DFT results

wurtzite zinc monoxide in P63mc, silver-on-zinc substitution, ground-state configuration in each charge state by HSEsol (remark: not checked against measurements) → transition level above valence band (+1/0) 0.26 eV, pressure coefficient of the transition level's height above the valence band (+1/0) -6 meV/GPa, pressure coefficient of the transition level's depth below the conduction band (+1/0) 20 meV/GPa
2H-WSe2:Hf (P63/mmc, [Hf] = 6.7×10²⁰ cm⁻³, 4.17% of W sites), neutral dopants periodically arranged in the layered bulk, cell fixed to the undoped r2SCAN+rVV10 one, spin-orbit interaction omitted by LAK on r2SCAN+rVV10 geometries (remark: not checked against measurements) → shift on doping of the lowest level into which the valence band edge splits -0.562 eV, spectral weight of the lowest level into which the valence band edge splits 12 %, shift on doping of the second-lowest level into which the valence band edge splits 0.142 eV, spectral weight of the second-lowest level into which the valence band edge splits 86 %
O3 adsorbed on bare Au(111), coverage 0.86 per nm², intact by rev-vdW-DF2 (remark: the same calculation in r2SCAN+rVV10 missed its lab check; the real surface's reconstruction is left out) → adsorption energy (negative if bound) -1.07 eV
β-Si3N4(0001) with 6.0 OH and 6.0 NH per nm², band of the Si-O stretch of OH bonded to Si (one mode per cell) at the reacting site after the step O-H* + SiMe3(NMe2) → O-SiMe3* + HNMe2, 1.5 nm² cell by r2SCAN+rVV10 (remark: not checked against measurements; the product may have lower forms) → infrared intensity (per cell, field normal to the surface) 41 km/mol
amorphous ternary oxide containing gallium and zinc in a mole ratio of 5 to 1, O atom (bonded to 3 Ga; 2.63 Å from the defect) at interstitial H (charge +1; as a hydroxyl; nearest metals Ga at 2.4 Å, Ga at 2.4 Å, Ga at 2.8 Å, Ga at 3.0 Å and Ga at 3.1 Å) by LAK on r2SCAN geometries (remark: such values missed their lab check; a learned potential made the glass) → quadrupole coupling C_Q of ¹⁷O 2.44 MHz
a-Al2O3/a-SiO2 interface with a nearby oxygen vacancy, 1.2 Å into the amorphous Al2O3 from interface 2, total charge +1, reaction: H in the O vacancy → the vacancy + H on a nearby anion by HISS (remark: one path at one site in one model; may include a change elsewhere in the stack; more than one step, with one saddle converged; not checked against measurements) → forward barrier 2.85 eV, reverse barrier 1.48 eV
α-cristobalite SiO2(101) surface with 4.9 single silanol groups per nm², N atom (in C8H24N4O3Ta; bonded to 2 C and Ta; accepting an H bond from O; N-C 1.46 Å, N-Ta 1.99 Å) of the adsorbed product of the step O-Ta(NMe2)4* + O3 → O-Ta(NMe2)3(NMeCH2-OOOH)* (earlier: Ta(NMe2)5 binds at O-H and loses NMe2 as HNMe2), surface coverage 0.61 nm⁻² by r2SCAN ΔSCF on r2SCAN+rVV10 geometries (remark: its lab check passed, but had no case like this; the product may have lower forms) → core-level N 1s binding energy (from the vacuum level of the adsorbate-free surface, calibrated to one measured line) 404.10 eV
Sn(NMe2)4 adsorbed on Si(111), with one Cl on each top Si atom, adsorbed as the whole molecule, 0.87 per square nanometre by HSE06-D3//r2SCAN+rVV10 (remark: not checked against measurements) → adsorption energy (negative if bound) -0.63 eV
amorphous In-Zn oxide (In:Zn = 5:1), 21 O atoms (those within 4 Å of the defect) at an O vacancy holding two H (charge 0; as two H on metals; the missing O was bonded to 3 In; nearest metals In at 1.8 Å, In at 2.2 Å, In at 2.3 Å, In at 3.1 Å and In at 3.3 Å) by r²SCAN (remark: not checked against measurements; a learned potential made the glass; includes a lasting rearrangement of the glass) → mean initial-state O 1s binding-energy shift (relative to the same atoms without the defect) 0.03 eV
additional F atom in a-Al60Ti40, mean value for the set of cells by r²SCAN (remark: not checked against measurements; a learned potential made the glass) → zero-point correction to the solution energy at the most stable site (from F2 gas) 0.03 eV
interstitial H near the interface of Al2SiO5 on GaN(0001), 3.9 Å into the GaN from interface 1, the Ga face, (0001), of GaN against Al2SiO5, bonded to 1 N at charge +1, bonded to 3 Ga at charge -1 by HSE06 (remark: one site in one model; shallow levels aren't counted; its depth differs with its charge) → stable charge with the Fermi level at the VBM of GaN 1 e, stable charge with the Fermi level at the CBM of GaN -1 e
bare β-Ga2O3(010), ordered monolayer of the sulfonic acid C8H18O3S (R-SO3H → RSO3* + H*, R = octyl, H* on a surface anion), 1-molecule cell, 1.46 molecules/nm² by optB88-vdW on rev-vdW-DF2 geometries (remark: not checked against measurements; the uncoated surface has a lower, rebuilt form) → reaction energy per molecule (from the uncoated surface and the gas, negative if favourable) -4.59 eV
cubic boron nitride, interstitial hydrogen atom, total magnetic moment 1 μB for q = 0 and 0 μB for q = -1, metastable configuration at q = -1 by HSE06 → mass-weighted displacement ΔQ between the charge states (0/-1) 0.88 amu^½ Å, largest displacement of an atom between the charge states (0/-1) 0.17 Å
clean InAs(110) slab, surface As atom (bonded to 3 In, and to Hf of the adsorbate; 0.2 Å below the adsorbate-free surface's top heavy atom) beside the adsorbed product of the step Hf(NMe2)4 → Hf(NMe2)3* + NMe2*, surface coverage 0.64 nm⁻² by HSE06 ΔSCF on r2SCAN+rVV10 geometries (remark: its lab check passed, but had no case like this; the product may have lower forms) → core-level As 3d5/2 binding-energy shift (relative to the substrate's own line) -0.02 eV
Zn2SnO4 (P4122) with Ta on 12.5% of the Zn sites (3.1×10²¹ cm⁻³), periodic array of neutral dopants, site beside 6 O, at the undoped r2SCAN lattice, site symmetry 1, no spin-orbit coupling by r²SCAN (remark: not checked against measurements; its carriers are neither clearly free nor bound) → computed mean energy of the second-lowest majority-spin impurity band in the gap (above the valence band edge) 1.82 eV, computed bottom of the second-lowest majority-spin impurity band in the gap (above the valence band edge) 1.05 eV, computed top of the second-lowest majority-spin impurity band in the gap (above the valence band edge) 2.17 eV, filling of the second-lowest majority-spin impurity band in the gap 100 %, share on Ta of the second-lowest majority-spin impurity band in the gap 8 %, share on Ta's neighbors of the second-lowest majority-spin impurity band in the gap 41 %
MoC in P-6m2, In migration by the vacancy mechanism, on C's site, paired with a vacancy of C by PBEsol on r2SCAN geometries (remark: not checked against measurements) → solute-vacancy binding energy (positive if they attract) 0.48 eV